Calculated properties

Q: What does DFT-PBEsol give for CdZn3SSe3 (Cm)?
A: The effective mass of electrons is 0.10 m₀.

Task: estimate the DFT-r2SCAN result for V2CGa MAX phase.
Answer: electrical resistivity at 300 K 22 μΩ·cm

Task: estimate the DFT (LDA) result for PbAs2O6 (P-31m).
Answer: average volume per atom 12 Å³/atom

Task: estimate the DFT-r2SCAN result for Nb5Ga (P2/m) (+0.75% uniaxial strain along [100]).
Answer: average volume per atom 18 Å³/atom

Q: What does rVV10 give for WF5 (C2/c) (biaxially strained by +1.2% in the (001) plane)?
A: The wavenumber of the lowest-lying optical phonon at the Brillouin zone centre (negative if imaginary) is 62.88 cm-1.

Q: What does r2SCAN+D3(BJ)-ATM give for CuY3S6 (P-1)?
A: The average volume per atom is 22 Å³/atom.

Q: What does DFT (LDA) give for ordered Ba0.5Ca0.5CdAg (P-3m1)?
A: The enthalpy of formation is -0.3 eV/atom.

Q: What does DFT-r2SCAN give for Al2ZnS4 (P-42m)?
A: The ε(0) is 8.

Q: What does HISS+SOC give for AuLa2LiO2Se2 (P-4m2)?
A: The calculated electronic band gap is 2.4 eV.

Task: estimate the WC result for LiSeAsS (Pm) (remark: doubtful: it includes the strain energy of another functional's geometry).
Answer: enthalpy of formation -0.6 eV/atom

Task: estimate the DFT-PBEsol result for ZnCd2Mg3Se6 (P3m1) (constrained to the Mg3Cd2ZnS6 lattice).
Answer: calculated minimum direct band gap 1.346 eV

Task: estimate the DFT-HSE06 result for TaCaO3 (P4/mbm).
Answer: bulk modulus K 185 GPa

Q: What does DFT-PBEsol give for ordered Ge0.125Si0.875 (P3m1) (remark: without LO-TO splitting)?
A: The highest Γ-point phonon frequency is 497 cm-1.

Task: estimate the DFT-r2SCAN result for Be4SO3 (Amm2) (biaxially strained by +2% in the (001) plane).
Answer: strain energy per atom 7.347 meV atom⁻¹ and average of the two in-plane principal stresses (tension taken as positive) 6.426 GPa

Q: What does DFT-PBEsol give for BaY3Al8 (P3m1)?
A: The wavenumber of the lowest-lying optical phonon at the Brillouin zone centre (negative if imaginary) is 95.88 cm-1, the basal-plane ρ_e-ph at 300 K is 58.91 μΩ·cm, the ρ_c (phonon-limited, 300 K) is 43.94 μΩ·cm, the λ_ep is 0.457 and the electron mean free path at 300 K is 4.097 nm.

Q: What does DFT-PBEsol give for CdIn2SnO6 (R-3)?
A: The enthalpy of formation is -1.5 eV/atom.

Task: estimate the r2SCAN+SOC result for CsCu3SSe (P3m1).
Answer: effective mass of electrons 0.57 m₀

Q: What does DFT-r2SCAN give for layered hexagonal MoMgN2 (uniaxially strained by -1% along [0001])?
A: The ε(0) is 15.

Task: estimate the PET-OMat-S (machine-learned potential) result for TlSnBr3 (R3c).
Answer: enthalpy of formation -1.0 eV/atom

Q: What does TASK give for Cd3N2 (R-3c)?
A: The DOS within ~0.2 eV of E_F is 0.099 states/eV per atom.

Task: estimate the r2SCAN+D3(BJ)-ATM result for W3Ta (P2/m).
Answer: average volume per atom 16 Å³/atom

Task: estimate the DFT-PBEsol result for AlAg4 (Immm).
Answer: average volume per atom 16 Å³/atom

Task: estimate the DFT-PBEsol result for CuSbS (Pmn21).
Answer: lattice parameter a 3.658 Å, b 5.122 Å, unit-cell edge length c 6.073 Å, density ρ 6.344 g/cm³ and mean nearest-neighbor separation 2.410 Å

Task: estimate the DFT-r2SCAN result for NiPtBi2 (P-3m1).
Answer: DOS within ~0.2 eV of E_F 0.536 states/eV per atom and average v_F 7.611 10⁵ m/s

Q: What does DFT (LDA) give for MnCd2I6 (P-31m) (remark: doubtful)?
A: The effective mass of electrons is 1.20 m₀.

Task: estimate the DFT-PBEsol result for BeCaSi2As4 (I-4) (remark: doubtful).
Answer: average electronic part of the relative permittivity 11.89 and n_∞ (orientational average) 3.448

Task: estimate the DFT-PBEsol result for HfMg4Ge3O12 (P-1).
Answer: average volume per atom 10 Å³/atom

Q: What does DFT-PBEsol give for ordered AgZnAl0.5Ga0.5Te3 (P1) (pressurized to 1.5 GPa)?
A: The wavenumber of the lowest-lying optical phonon at the Brillouin zone centre (negative if imaginary) is 28.89 cm-1.

Task: estimate the PBE0 result for LaNa2KI6 (R3) (biaxially strained by +1% in the (0001) plane).
Answer: calculated electronic band gap 5.3 eV

Q: What does rigid-ion Morse (force field) give for Mg6ZrO8 (Fm-3m)?
A: The bulk modulus K is 130 GPa.

Task: estimate the DFT-HSE06 result for Mo3Nb5 (P4/mmm) (biaxially strained by +2% in the (100) plane).
Answer: average volume per atom 17 Å³/atom

Task: estimate the DFT-HSE06 result for Ge2SnS2Te (P3m1) (remark: doubtful: it includes the strain energy of another functional's geometry).
Answer: enthalpy of formation -0.1 eV/atom